triclinic CuMgOF2 in P1, No. 1 | r2SCAN | largest atomic magnetic moment 0.60 μB | μ_0M_s 0.00 T | energy gain of the FM state over the most stable alternative spin configuration -41 meV per magnetic atom
triclinic Mg$_{2}$Cd$_{5}$FeSn$_{4}$O$_{16}$ in P1 | r2SCAN+U (remark: the magnetic order is undecided) | largest atomic magnetic moment 3.48 μB | μ_0M_s 0.00 T | energy gain of the FM state over the most stable alternative spin configuration -2 meV per magnetic atom
trigonal MnCo$_{2}$B$_{2}$ in P-3m1 | r2SCAN | largest atomic magnetic moment 3.65 μB | μ_0M_s 1.31 T | spin polarization ratio at the Fermi energy (absolute value) 5 % | energy gain of the FM state over the most stable alternative spin configuration 6 meV per magnetic atom
HfFe3Co4 in Im-3m | r2SCAN | largest atomic magnetic moment 3.12 μB | μ_0M_s 1.73 T | spin polarization ratio at the Fermi energy (absolute value) 61 % | energy gain of the FM state over the most stable alternative spin configuration 173 meV per magnetic atom
orthorhombic BiCu$_{2}$O$_{2}$(PO$_{4}$) in Pnma | r2SCAN+rVV10 | largest atomic magnetic moment 0.65 μB | μ_0M_s 0.00 T | energy gain of the FM state over the most stable alternative spin configuration -28 meV per magnetic atom
rhombohedral Mo$_{3}$PN$_{4}$ in R3m | r2SCAN+rVV10 | largest atomic magnetic moment 0.09 μB | μ_0M_s 0.01 T | spin polarization ratio at the Fermi energy (absolute value) 24 % | energy gain of the FM state over the most stable alternative spin configuration 6 meV per magnetic atom
orthorhombic MnCoGe$_{2}$ in Cmcm | r2SCAN | largest atomic magnetic moment 4.02 μB | μ_0M_s 0.00 T | spin polarization ratio at the Fermi energy (absolute value) 0.00 % | energy gain of the FM state over the most stable alternative spin configuration -14 meV per magnetic atom
rhombohedral MnBe$_{3}$AlB in R3m | r2SCAN | largest atomic magnetic moment 1.83 μB | μ_0M_s 0.00 T | spin polarization ratio at the Fermi energy (absolute value) 0.00 % | energy gain of the FM state over the most stable alternative spin configuration -51.1 meV per magnetic atom
triclinic Mg3FeInN4 in P-1, No. 2 | r2SCAN | largest atomic magnetic moment 3.21 μB | μ_0M_s 0.00 T | energy gain of the FM state over the most stable alternative spin configuration -597.2 meV per magnetic atom
LiPbNdIrO6 in P21 | r2SCAN (remark: 4f moments left out) | largest atomic magnetic moment 1.01 μB | μ_0M_s 0.00 T | energy gain of the FM state over the most stable alternative spin configuration -54 meV per magnetic atom
orthorhombic Al$_{2}$TiS$_{4}$ in Pnma | r2SCAN+rVV10 | largest atomic magnetic moment 1.20 μB | μ_0M_s 0.00 T | energy gain of the FM state over the most stable alternative spin configuration -62 meV per magnetic atom
monoclinic CuGa$_{2}$VN$_{4}$ in Pm | r2SCAN (remark: the magnetic order is undecided) | largest atomic magnetic moment 0.15 μB | μ_0M_s 0.01 T | spin polarization ratio at the Fermi energy (absolute value) 19 % | energy gain of the FM state over the most stable alternative spin configuration 1 meV per magnetic atom
monoclinic Zr$_{3}$Mo$_{2}$Co$_{2}$Si$_{2}$ in P2$_{1}$ | r2SCAN (remark: the magnetic order is undecided) | largest atomic magnetic moment 1.38 μB | μ_0M_s 0.00 T | spin polarization ratio at the Fermi energy (absolute value) 0.00 % | energy gain of the FM state over the most stable alternative spin configuration -2 meV per magnetic atom
orthorhombic Nb$_{2}$Fe in Pmmm | r2SCAN | largest atomic magnetic moment 2.20 μB | μ_0M_s 0.28 T | spin polarization ratio at the Fermi energy (absolute value) 28 % | energy gain of the FM state over the most stable alternative spin configuration 17 meV per magnetic atom
triclinic Mn$_{3}$F$_{8}$ in P-1 | r2SCAN+U | largest atomic magnetic moment 4.15 μB | μ_0M_s 1.09 T | energy gain of the FM state over the most stable alternative spin configuration 1 meV per magnetic atom
orthorhombic GeIr$_{2}$O$_{6}$ in Pnnm | r2SCAN | largest atomic magnetic moment 0.31 μB | μ_0M_s 0.00 T | spin polarization ratio at the Fermi energy (absolute value) 0.00 % | energy gain of the FM state over the most stable alternative spin configuration -7 meV per magnetic atom
trirutile Cr$_{2}$WO$_{6}$ | r2SCAN+U | largest atomic magnetic moment 2.40 μB | μ_0M_s 0.00 T | energy gain of the FM state over the most stable alternative spin configuration -10 meV per magnetic atom [experiment: ordered moment = 2.14 μB (for Cr, 4.2 K)]
FeVO3 in Pna21 | r2SCAN+U | largest atomic magnetic moment 3.83 μB | μ_0M_s 0.00 T | energy gain of the FM state over the most stable alternative spin configuration -155 meV per magnetic atom [experiment: FeVO3 (phase not stated): saturation moment per atom = 0.03 μB (4.2 K, at 11 kG, weak net moment, vibrating coil magnetometer)]
triclinic Al$_{2}$Ti$_{3}$O$_{5}$ in P-1 | r2SCAN+U (remark: the magnetic order is undecided) | largest atomic magnetic moment 1.05 μB
orthorhombic NiPd$_{2}$O$_{5}$ in Cmcm | r2SCAN+U | largest atomic magnetic moment 1.61 μB | μ_0M_s 0.00 T | spin polarization ratio at the Fermi energy (absolute value) 0.00 % | energy gain of the FM state over the most stable alternative spin configuration -132 meV per magnetic atom
rhombohedral NiCoIr$_{2}$O$_{6}$ in R3 | r2SCAN+U | largest atomic magnetic moment 2.56 μB | μ_0M_s 0.34 T | spin polarization ratio at the Fermi energy (absolute value) 100 % | energy gain of the FM state over the most stable alternative spin configuration -11 meV per magnetic atom
triclinic Cu$_{3}$NiO$_{5}$ in P1 | r2SCAN+U | largest atomic magnetic moment 1.66 μB | μ_0M_s 0.09 T | spin polarization ratio at the Fermi energy (absolute value) 70 % | energy gain of the FM state over the most stable alternative spin configuration -78 meV per magnetic atom
trigonal Ni$_{2}$Pd$_{5}$Cu$_{4}$Au in P-3m1 | r2SCAN (remark: the magnetic order is undecided) | largest atomic magnetic moment 1.15 μB | μ_0M_s 0.20 T | spin polarization ratio at the Fermi energy (absolute value) 53 %
Y2Ge in Pnnm | r2SCAN (remark: the magnetic order is undecided) | largest atomic magnetic moment 0.28 μB | μ_0M_s 0.16 T | spin polarization ratio at the Fermi energy (absolute value) 56 % | energy gain of the FM state over the most stable alternative spin configuration 2 meV per magnetic atom